DFT results

Formula  Symmetry  Functional  Average Hf nearest-neighbor distance [angstrom]
HfZr<sub>5</sub>RuS  P1  DFT (r2SCAN)  2.427